[BEEF-vdW] rhombohedral SrAg₂Zn (space group R-3m, rhombohedral), (11-20) face, 6.8 Å film (remark: doubtful: it includes the strain energy of another functional's geometry): surface energy = 0.60 J/m²
[LDA] orthorhombic K₃H₂F (space group Immm, orthorhombic), (100) face, 7.7 Å film (remark: doubtful: it includes the strain energy of another functional's geometry): surface energy = 0.46 J/m²